Q: What does r2SCAN+rVV10 give for erbium at the germanium position in ordered GeSe0.75S0.25 (P-1) (ordered alloy, 2i site coordinated by 1 S and 2 Se, mean distance 2.53 Å)?
A: The nearest-neighbour Er–S distance, charge state +1 is 2.72 Å and the Δr(Er) from the lattice site, q = +1 is 0.48 Å.